Calculated properties

N$_{2}$H$_{4}$(ads) → NH$_{2}$NH(ads) + H(ads) on Ir(111) at a CH$_{2}$CHCH$_{2}$ precoverage of 2.9 nm⁻², 1.03 nm² cell | rev-vdW-DF2 | transition-state N–H bond length for the bond being broken 1.42 Å | magnitude of the TS imaginary frequency with the slab atoms held fixed 1132 1/cm | Q$_{ads}$^TS (Bader, net) 0.01 e | zero-point vibrational energy correction to the forward reaction barrier -0.20 eV
tantalum monocarbide (TaC) (Fm$\bar{3}$m), sodium diffusion by exchange with a vacancy, on Ta's site, paired with a vacancy of Ta | DFT (r2SCAN) (remark: not checked against measurements) | E$_{b}$(solute–vacancy), with E$_{b}$ > 0 for attraction -0.18 eV
Al(CH$_{3}$)$_{3}$(ads) → Al(CH$_{3}$)$_{2}$(ads) + CH$_{3}$(ads) on the Al-terminated (110) surface of Al$_{3}$Ti at a CH$_{3}$CH(CH$_{3}$)O precoverage of 3.6 nm⁻², 1.4 nm² cell | harmonic transition-state theory on rev-vdW-DF2 (remark: this method missed its lab check on clean surfaces' barriers; the saddle has no imaginary mode on a rigid slab; the layer rearranges into a higher form than its reference, and a lower one may exist) | log10 γ (reaction probability per gas-phase collision with the surface, no blocking by the layer, 300 °C) -9.4
gas-phase electron-impact loss of the hmds ligand as a rearranged cation from TiCl$_{3}$(hmds), leaving neutral TiCl$_{3}$ with 2 e⁻ in the final state, hmds: bis(trimethylsilyl)amido | ωB97M-V//ωB97X-D3(BJ) (remark: not checked against measurements) | 0 K thermochemical threshold energy 9.13 eV
amorphous InGaZnO_x (In/Ga/Zn molar ratio 1/3/2), Zn atom (bonded to 4 O; 3.90 Å from the defect) at an O vacancy with one H 3.9 Å away (charge -1; as H on metal; the missing O was bonded to 1 Ga and 3 Zn; the metals nearest to the vacant site are Ga at 1.6 Å, Zn at 1.6 Å, Ga at 2.0 Å, Ga at 3.2 Å and Ga at 3.3 Å) | DFT (r2SCAN) (remark: such values missed their lab check; a learned potential made the glass; it may ionize in a larger cell; metals trap two of the electrons, and in HSE06 such forms are almost never as stable as charge +1) | QCC C_Q for Zn-67 24.4 MHz | asymmetry η$_{Q}$ of the quadrupole coupling tensor 0.20
anatase TiO$_{2}$ co-doped with 1 Ga and 1 P on Ti sites per 16 formula units, lowest arrangement found, stress-free, space group P1 | r2SCAN+rVV10 (remark: not checked against measurements) | shortest cell length 3.724 Å | middle value of the three lattice constants 3.805 Å | maximum lattice parameter 9.626 Å | V$_{f}$.u. 34.10 Å³ | greatest distance of any atom from its ideal site 0.61 Å
cubic indium sesquioxide, beryllium dopant on an indium site, charge -1, C1 symmetry, local vibrational mode: the highest of 3 found about its light atoms, mainly a stretch of O-Be | PBEsol at r2SCAN's lattice (remark: its lab check passed, but had no case like this) | vibrational frequency in the harmonic approximation 763 1/cm
β-Si$_{3}$N$_{4}$(10$\bar{1}$0) covered with NH$_{2}$ (4.5 nm⁻²) and NH (4.5 nm⁻²), band of the Hf-Cl stretch of Cl bonded to Hf (the lower in wavenumber of 2 such; one mode per cell) at the reacting site after the step N-H* + HfCl4 → N-HfCl3* + HCl, 1.3 nm² cell | r2SCAN+rVV10 (remark: the product may have lower forms) | average length of the stretching bonds 2.438 Å | longitudinal interatomic force constant (Cartesian IFC) of the bond 7.8 eV/Å²
N_O near the a-Al$_{2}$O$_{3}$/a-InGaZnO$_{4}$ interface, 1.4 Å into the amorphous Al2O3 from interface 2, at a site bonded to 3 Al | hybrid DFT (HSE06) (remark: one site in one model) | net spin polarization N↑ − N↓ in charge state +5 0.00 μ_B | d$_{min}$ of the N atom (bond to O, q = +5) 1.188 Å | partial charge of the nitrogen atom from intrinsic atomic orbitals, charge state +5 0.39 e
alpha-quartz germanium oxide, yttrium dopant on a germanium site paired with a nitrogen dopant on an oxygen site, in its lowest form at each charge | DD-r2SCAN (remark: the pair may not be bound; not checked against measurements) | ε(−1/−2) − E$_{v}$ 4.90 eV | pressure coefficient of the energy separation from the VBM up to the (-1/-2) level -91 meV/GPa | pressure coefficient of the (-1/-2) transition level relative to the conduction band, as depth below the CBM 138 meV/GPa
OH-terminated α-cristobalite SiO$_{2}$(101) bearing 4.9 single Si–OH groups per square nanometer, O atom (in C3H9O4Si; bonded to 2 O) of the adsorbed product of the step O-SiMe2(OMe)* + O3 → O-SiMe(OMe)(OOOMe)* (earlier: SiMe2(OMe)2 binds at O-H and loses OMe as MeOH), coverage 0.61 per nm² | r2SCAN ΔSCF on r2SCAN+rVV10 geometries (remark: not checked against measurements; the product may have lower forms) | initial-state part of the O 1s shift (relative to O bonded to 2 O in gaseous O3) -4.21 eV
a-Ga-Zn-O (cation ratio Ga:Zn = 2:1), Ga atom (neighbours O at 1.89, 1.91, 1.92, 1.99 and 2.10 Å; nearest metal Zn at 2.73 Å; 3.94 Å from the defect) at an O vacancy (charge +2; the missing O was bonded to 2 Ga and 1 Zn; nearest metals Ga at 1.9 Å, Ga at 2.0 Å, Zn at 2.0 Å, Zn at 3.2 Å and Ga at 3.3 Å) | LAK ΔSCF on r2SCAN geometries (remark: not checked against measurements; a learned potential made the glass; includes a lasting rearrangement of the glass; without the cell's charged background, about 0.2 eV higher per unit of positive charge) | Ga 2p binding energy relative to the average for gallium in the defect-free film 0.22 eV
C54-TiSi$_{2}$(111) slab with one Sc atom substituted at the Ti site 1.8 Å below its Si-terminated surface, axes a < b < c | r2SCAN+rVV10 on rescaled rev-vdW-DF2 geometries (remark: the same calculation in rev-vdW-DF2 missed its lab check on pure metals; the clean surface is partly reconstructed) | formation energy of substitutional Sc on the Ti site (referenced to the elemental solids) 0.03 eV | energy change on moving the impurity to this site from an equivalent site 4.7 Å below the surface -0.76 eV
single B adatom on the Ru(10$\bar{1}$0) surface | r2SCAN+rVV10 (remark: this method missed its lab check on barriers; the slab's magnetism may be an artefact) | surface migration energy by the hopping mechanism, easiest direction 0.775 eV | ΔE$_{hop}$, second easiest direction 1.083 eV
substitutional Pd at a site 1.8 Å below the Cu(100) surface | r2SCAN+rVV10 on rescaled rev-vdW-DF2 geometries (remark: the same calculation in rev-vdW-DF2 missed its lab check on pure metals) | formation energy of substitutional Pd on the Cu site (referenced to the elemental solids) -0.33 eV | energy change on moving the impurity to this site from an equivalent site 5.4 Å below the surface 0.04 eV
outward transport of oxygen atoms at the IrSi (011) facet terminated by silicon, axes b < a < c, the most weakly bound atom of an adsorbed layer of 10.2 O atoms/nm² (8 per cell), with the others left on the surface, from its most stable site up to 2.15 Å deep to that on the surface | RPBE on rescaled rev-vdW-DF2 geometries (remark: not checked against measurements; the layer reconstructs the surface, and other reconstructions may be lower; a whole plane shifted sideways, so it may depend on the slab's size; the highest saddle may be that of a move along the surface; the saddle leads to a state with a displaced host atom) | overall electronic energy barrier (w/o ZPVE) 1.48 eV
wurtzite GaN (P63mc), Sc on Ga's site next to Si on Ga's site, charge +1, C1 symmetry, local vibrational mode: the 6th highest of 7, in a phonon gap | DFT (r2SCAN) (remark: its lab check passed, but had no case like this) | harmonic vibrational frequency shift on substituting ³⁰Si for the defect's ²⁸Si -5.6 1/cm
C (Fd-3m), Rh on C's site, charge 0, spin 1/2, about C3v symmetry, nucleus: C with 4 C at 1.49 to 1.56 Å and 1 Rh at 2.49 Å, 1.49 Å from the atom with the most spin, mean of 3 alike | hybrid DFT (HSE06) | ¹³C isotropic hyperfine parameter a$_{iso}$ -17.2 MHz | dipolar part of the ¹³C hyperfine interaction, (A∥ − A$_{iso}$)/2 0.68 MHz | integrated spin magnetization in the atom's Voronoi volume 0.000 electrons | s contribution to the site's PAW-sphere spin magnetisation -0.003 electrons | integrated p spin density inside the atomic PAW sphere -0.012 electrons
the reactant complex of the gas-phase ligand exchange HfH2I2 + AlH3 → HfH3I + AlH2I, singlet | ωB97X-D3(BJ) | distance between the Al and I atoms that become bonded in the reaction 4.51 Å | Al-I Mayer bond order (bond formed by the reaction) 0.00
ordered Hf$_{0.5}$Zr$_{0.5}$O$_{2}$ (Pc), silicon dopant on a hafnium site paired with a nitrogen dopant on an oxygen site, polar orthorhombic phase, Hf and Zr in alternate (001) planes, charge +2, spin 1/2, on the O site with 2 Hf and 2 Zr at a mean 2.19 Å, about C1 symmetry, nucleus: Zr with 6 O at 2.00 to 2.17 Å and 1 N at 2.39 Å, 2.39 Å from the atom with the most spin | DD-PBE0 on HSE06 geometries | quadrupolar coupling constant of ⁹¹Zr 34.8 MHz | integrated spin magnetization in the atom's Voronoi volume -0.005 electrons
corundum (aluminium oxide), vanadium dopant on an aluminum site, charge +1, spin 1/2, about C1 symmetry | PBEsol on HSE06 geometries | total aluminum spin population 0.02 electrons | total oxygen spin population 0.06 electrons | total vanadium spin population 0.93 electrons
amorphous InGaZnO_x (In/Ga/Zn molar ratio 3/2/1), O atom (bonded to 1 In, 1 Ga and 1 Zn; 2.95 Å from the defect) at an O vacancy holding one H (charge +1; as H on metal; the missing O was bonded to 2 In and 2 Ga; nearest metals Ga at 1.8 Å, Ga at 2.1 Å, In at 2.5 Å, In at 2.6 Å and In at 3.6 Å) | DFT (r2SCAN) (remark: not checked against measurements; a learned potential made the glass; without the cell's charged background, about 0.2 eV higher per unit of positive charge; with the core hole its sign may differ) | initial-state O 1s core-level binding energy shift relative to the O average in the defect-free film 0.03 eV | defect-induced initial-state shift in the O 1s binding energy of the same atom 0.24 eV
a Si dangling bond (backed by three O) near the interface of SiO2 on Si(001) (model 4), 3.3 Å into the amorphous SiO2 from interface 1, total charge 0, reaction: Si• + HF → Si-F + H | HISS (remark: one path at one site in one model; the released atom ends up bonded, not free; the reactants have a lower arrangement; not checked against measurements) | energy barrier from the initial state to the transition state 0.88 eV
Ge(100)-(2×1) with singly H-capped dimer atoms and 6.3 O/nm² adsorbed, reaction H2O(g) → O(surface) + H2(g), 1.28 nm² cell | RPBE//r2SCAN+rVV10 (remark: r2SCAN+rVV10 missed its lab check on metals; a rebuilt layer, which a real surface needn't reach) | average ΔE of reaction over the coverage range from zero to the present coverage 0.03 eV
0.5 ML O(3-fold hollow)/Mo(110)-(2×1), N atom (bonded to 2 C and Ti, and to Mo of the surface; one of 2 alike) of intact adsorbed Ti(NMe2)4, coverage 0.89 per nm² | RPBE ΔSCF on r2SCAN+rVV10 geometries (remark: not checked against measurements; at best metastable, as a reacted form is lower) | N 1s binding energy shift with respect to N bound to 2 C and one Ti in gas-phase TDMAT (work function of the adsorbate-free surface added) 0.00 eV
titanium monosilicide (TiSi) (Pnma), manganese dopant on a silicon site, rich limits set by the pure elements or spontaneous vacancies, ignoring other compounds | RPBE on r2SCAN geometries (remark: not checked against measurements) | Mn impurity formation energy in the Ti-rich limit, referenced to bulk Mn 0.32 eV | Mn impurity formation energy in the Si-rich limit, referenced to bulk Mn 1.80 eV
2H-WSe$_{2}$ (P63/mmc) with 6.25% of the Se atoms replaced by Sb (2.0×10²¹ cm⁻³), bulk layered crystal, periodic array of neutral dopants, at the undoped r2SCAN+rVV10 lattice, no spin-orbit coupling | HSE06 on r2SCAN+rVV10 geometries (remark: not checked against measurements; unreliable, as the coarse k-mesh may polarize the carriers falsely) | net magnetic moment per dopant 0.36 μ_B | magnetisation projected onto the Sb atom 0.07 μ_B | magnetic moment on the nearest neighbors of Sb 0.12 μ_B
gaseous AsMe2Ph, name: dimethyl(phenyl)arsine | G0W0@ωB97X-D3(BJ)//ωB97X-D3(BJ) | binding energy of occupied level 1, counted from the highest, with levels of like energy grouped 8.8 eV | binding energy of occupied level 2, counted from the highest, with levels of like energy grouped 9.1 eV | binding energy of occupied level 3, counted from the highest, with levels of like energy grouped 10.8 eV | binding energy of occupied level 4, counted from the highest, with levels of like energy grouped 11.2 eV | binding energy of occupied level 5, counted from the highest, with levels of like energy grouped 12.2 eV | binding energy of occupied level 6, counted from the highest, with levels of like energy grouped 12.7 eV
gas-phase protolysis Mo(CH2CHCH2)Cp(CO)2 + (CH3)3CNH2 → Mo((CH3)3CNH)Cp(CO)2 + CH3CHCH2 | transition-state theory with Eckart tunneling on ωB97M-V//ωB97X-D3(BJ) (remark: this method missed its lab check on rates) | base-10 logarithm of the limiting high-pressure rate constant k$_{∞}$ in cm³ molecule⁻¹ s⁻¹ at 100 °C -34.0 | base-10 logarithm of the limiting high-pressure rate constant k$_{∞}$ in cm³ molecule⁻¹ s⁻¹ at 200 °C -30.2 | base-10 logarithm of the limiting high-pressure rate constant k$_{∞}$ in cm³ molecule⁻¹ s⁻¹ at 300 °C -27.6 | base-10 logarithm of the limiting high-pressure rate constant k$_{∞}$ in cm³ molecule⁻¹ s⁻¹ at 400 °C -25.8
aqueous [Cu(NO3)3(H2O)3]⁻, octahedral, doublet, ligand bound by 3 O; ligand, in any protonation state: nitrate | B3LYP-D4/C-PCM with 12 explicit outer waters | mean Cu–O_ligand bond distance 2.278 Å | average Cu–OH₂ bond length 1.991 Å | number of hydrogen bonds donated to outer-sphere water molecules 3 | number of H-bonds accepted by the solute from the outer waters 9
an interstitial O2 molecule in amorphous In-Zn oxide (In:Zn = 1:1), Fermi level at the conduction band minimum, against O2 gas | HSE06 (relaxed in HSE06) (remark: a learned potential made the glass; not checked against measurements, and a related check on crystals missed; without dispersion) | site-to-site standard deviation of the formation energy E$_{f}$ in the 0 charge state (sites beside voids) 0.36 eV
gas-phase dissociative electron attachment e⁻ + V(NtBu)Cl3 → V(NtBu)Cl2⁻ + Cl | r2SCAN-D4//ωB97X-D3(BJ) (remark: not checked against measurements) | 0 K thermochemical threshold energy 1.77 eV